## Mn4CoTe6 (R-3)
HSE results
remark: doubtful: the reference from which the result counts may be unsound
mixing enthalpy with respect to R-3 Co5Te6 and R-3 Mn5Te6: -37.29 meV/atom